- Zr10In3Bi3 (P-62m): r²SCAN resistivity times mean free path along worst axis 38.3 ×10⁻¹⁶ Ω m²
- Al2SiTe6 (C2/c): r2SCAN+rVV10 field gradient Vzz (Al) -2.29 ×10²¹ V/m², field gradient's asymmetry (Al) 0.79, quadrupole coupling size (Al) 8.10 MHz, highest NQR line (Al) 2.22 MHz, field gradient Vzz (Si) -2.15 ×10²¹ V/m², field gradient's asymmetry (Si) 0.70
- KLaSiTe4 (P2_1): r2SCAN+rVV10 electrons per atom (filled shells, K 3p) 6.0, band centre from the valence band top (filled shells, K 3p) -13.94 eV, electrons per atom (filled shells, La 5d) 1.8, electrons per atom (filled shells, La 4f) 0.2, band centre from the valence band top (filled shells, La 4f) -1.03 eV, electrons per atom (filled shells, Si 3p) 2.5
- Bi4As3 (R-3m): r2SCAN+rVV10 interband ε2 (0.5 eV) 203, interband ε2 (0.75 eV) 115, interband ε2 (1 eV) 59, interband ε2 (1.25 eV) 61, interband ε2 (1.5 eV) 46, interband ε2 (2 eV) 20
- V5Cr3 (P4/mmm): r²SCAN interband ε2 (3 eV) 27, interband ε2 (5 eV) 8.6
- C18H14N4S3 (C2/c): r2SCAN+rVV10 mean Bader charge (C) 0.15 e, mean Bader charge (H) 0.05 e, mean Bader charge (N) -1.31 e, mean Bader charge (S) 0.62 e
- strontium gallium tantalate (C2/m): r²SCAN electron density of states mass 2.4 m_e, effective density of conduction states at 300 K 9.2e+19 per cm³, distance to the next conduction band 0.00 eV, hole mass 1.9 m_e, hole density of states mass 5.1 m_e, effective density of valence states at 300 K 2.9e+20 per cm³
- Zn2Co3O8 (P-1): r2SCAN+U volume 9.8 Å³ per atom
- YNb2N4 (Cmcm): r²SCAN mean interband ε2 from 800 to 2500 nm 4.7
- cesium oxalate (P2_1/c): r²SCAN bulk modulus 24 GPa
- Pd3Zn2Al (Cmmm): r²SCAN states at the Fermi level per eV per atom of its element (Pd 4d) 0.25, states at the Fermi level per eV per atom of its element (Zn 3d) 0.008, states at the Fermi level per eV per atom of its element (Al 3p) 0.44
- CrRhAs (P-62m): r2SCAN + spin-orbit coupling magnetic anisotropy constant 0.67 MJ/m³, magnetic anisotropy energy 0.19 meV per magnetic atom
- Ca2AgScSe4 (P2/m): HSE theoretical band gap 1.31 eV
- K2AuU2Se6 (C2/m): r2SCAN+rVV10 energy above hull 97 meV/atom, cohesive energy 4.31 eV/atom, density 5.88 g/cm³, formation energy with spin-orbit coupling -1.240 eV/atom
- Hg3Se2S (Cc): HSE theoretical band gap with spin-orbit coupling 0.00 eV
- V2Ru3Pt (I4_1/amd): r²SCAN mean Bader basin volume (V) 9.5 Å³, mean Bader basin volume (Ru) 15.5 Å³, mean Bader basin volume (Pt) 16.8 Å³
- Hf3Mn3Ge2Si (P-62m): r²SCAN elastic constant (C11) 240 GPa, elastic constant (C12) 68.4 GPa, elastic constant (C13) 94.4 GPa, elastic constant (C33) 227 GPa, elastic constant (C44) 112 GPa
- ferroelectric strontium bismuth tantalate: r²SCAN electron mass (along c) 0.36 m_e, electron mass (along b) 0.39 m_e
- Sc6SeO12 (R-3): HSE theoretical band gap 4.55 eV
- KRa2ReO6 (P2_1/c): r²SCAN energy above hull 0.0 meV/atom, cohesive energy 5.26 eV/atom, density 7.66 g/cm³, formation energy with spin-orbit coupling -2.415 eV/atom
- rubidium tetrathiomolybdate (Pnma): r2SCAN+rVV10 mean Bader basin volume (Rb) 27.5 Å³, mean Bader basin volume (Mo) 14.5 Å³, mean Bader basin volume (S) 34.3 Å³
- Na3Tl3VBr8 (R-3m): r2SCAN+U+rVV10 shifted to the HSE06 gap refractive index at long wavelengths 1.91, electronic permittivity 3.64, refractive index at 589 nm 1.96, birefringence at long wavelengths 0.092, birefringence at 589 nm 0.106, Abbe number 22
- URh5Zn2 (I4/mmm): r²SCAN interband ε2 (0.5 eV) 62, interband ε2 (0.75 eV) 57, interband ε2 (1 eV) 45, interband ε2 (1.25 eV) 40, interband ε2 (1.5 eV) 39, interband ε2 (2 eV) 35
- ekanite (Ca2ThSi8O20): r2SCAN + spin-orbit coupling valence spin splitting 0.00 meV, conduction spin splitting 0.00 meV